Computed values

r2SCAN run on quartz (silicon dioxide) (P3₂21, No. 154), gold interstitial, overall spin moment 1 μB when the defect charge is 0, 0 μB when it is -1, metastable arrangement when it is 0 (remark: one charge is never the lowest (negative U); this method missed its lab check) finished: transition level above valence band (0/-1) = 2.35 eV, transition level below conduction band (0/-1) = 4.26 eV
r2SCAN run on amorphous In-Zn-O with In:Zn = 1:1, O atom (bonded to 1 In and 3 Zn; 2.89 Å from the defect) at interstitial H (charge -1; as H on metal; nearest metals Zn at 1.7 Å, In at 1.8 Å, In at 3.1 Å, Zn at 3.1 Å and In at 3.3 Å) (remark: such values missed their lab check; a learned potential made the glass; usually not the lowest form at this charge; includes a lasting rearrangement of the glass) finished: quadrupole coupling C_Q of ¹⁷O = 2.91 MHz, field-gradient asymmetry η = 0.22
a collision-limit estimate on ωB97M-V//PBE0-D3(BJ) run on the gas-phase reaction BEt2 → BEt + Et (remark: not checked against measurements) finished: log10 of an upper bound on the high-pressure rate constant in s⁻¹ (200 °C) = -13.5, log10 of an upper bound on the high-pressure rate constant in s⁻¹ (300 °C) = -7.7, log10 of an upper bound on the high-pressure rate constant in s⁻¹ (400 °C) = -3.7
HSE06 on r²SCAN geometries run on InGaZnO₄ quenched into the amorphous state at 270 K ps⁻¹, In atom (bonded to 6 O at 2.13 to 2.36 Å), quenched, defect-free, sample ID 7 (remark: such values missed their lab check, which had only other elements; a learned potential made the glass) finished: quadrupole coupling C_Q of ¹¹⁵In = -209 MHz
HSE06 run on F_O in amorphous In-Ga oxide (In:Ga = 2:1), O site with bond lengths of 1.87, 1.89 Å (O–Ga) and 2.41, 2.47 Å (O–In) before defect formation, εF at the CBM, μ = ½E(F₂) and ½E(O₂) (remark: a learned potential made the glass; not checked against measurements; one site in one model) finished: formation energy (charge +1) = -0.29 eV, formation energy (charge -1) = 0.65 eV
rev-vdW-DF2 run on 2L WSe₂ (R-type, midpoint of the AbA BcB → AbA CaC path), P⊥ = 2 GPa, sites bottom → top, anions uppercase (remark: not checked against measurements; sensitive to the choice of valence shells) finished: energy (enthalpy) relative to AbA BcB stacking = 29.48 meV per unit cell, interlayer spacing between the facing atomic planes = 3.084 Å
rev-vdW-DF2 run on acetylacetone (enol) adsorbed on bare TiN(111), ending in Ti, adsorbed as the whole molecule, 1.08 per square nanometre (remark: at best metastable, as a reacted form is lower in r2SCAN+rVV10) finished: shortest bond from adsorbate O to surface Ti = 2.08 Å
r²SCAN+rVV10 run on AlMe2Cl adsorbed on bare rutile GeO2(110), adsorbed as the whole molecule, 0.93 per square nanometre (remark: at best metastable, as a reacted form is lower in r2SCAN+rVV10) finished: shortest bond from adsorbate Cl to surface Ge = 2.34 Å, shortest bond from adsorbate Al to surface O = 1.86 Å, largest change in Al-Cl bond length on adsorption = 0.290 Å
r²SCAN+rVV10 run on α-stannous oxide (P4/nmm, No. 129), tantalum interstitial (remark: the spin is unsure; a lower state may be missing) finished: unpaired electrons (charge +2) = 1, unpaired electrons (charge 0) = 1, local moment on the Ta atom (charge +2, in its PAW sphere) = 0.11 μB, local moment on the Ta atom (charge 0, in its PAW sphere) = 0.14 μB
r2SCAN run on Ru₂Si (Pnma, No. 62), ruthenium-on-silicon-site plus silicon monovacancy pair (remark: this method missed its lab check on diffusion in compounds; its lowest form is Ru vacancy plus 2 × Ru on Si's site; a lower path may exist) finished: migration barrier (along a) = 3.78 eV, activation energy of diffusion, formation plus migration (along a, stoichiometric crystal at 300 °C) = 6.92 eV, migration barrier counted from the lowest metastable state on its path (along a) = 3.49 eV, saddle-point energy relative to the unreconstructed defect (along a) = 3.17 eV, migration barrier (along b) = 3.69 eV, activation energy of diffusion, formation plus migration (along b, stoichiometric crystal at 300 °C) = 6.84 eV
detailed balance with unit sticking on RPBE//rev-vdW-DF2 run on HCOOH/Ru(101̄5) (remark: the same calculation in rev-vdW-DF2 missed its lab check on binding energies; some starts fell apart, so it may be short-lived) finished: log10 of the desorption rate constant in s⁻¹ (200 °C) = 12.0, log10 of the desorption rate constant in s⁻¹ (300 °C) = 12.9, log10 of the desorption rate constant in s⁻¹ (400 °C) = 13.4
PBEsol run on a 6-atom Mo cluster on bare cubic TaN(100), distorted, lowest form found, unreacted with the surface (remark: the same calculation in r2SCAN+rVV10 missed its lab check; rests on an intact structure that is metastable against reacting with the surface; a soft, vacancy-free slab, unlike the real crystal) finished: binding energy per atom against isolated adatoms (positive if bound) = 1.64 eV, energy to detach one atom as an isolated adatom = 1.99 eV, energy per atom relative to the bulk metal = 1.59 eV, binding energy per atom against free atoms (positive if bound) = 5.53 eV, energy to split into adsorbed clusters of 4 and 2 atoms = 1.91 eV, energy to split into adsorbed clusters of 3 and 3 atoms = 2.84 eV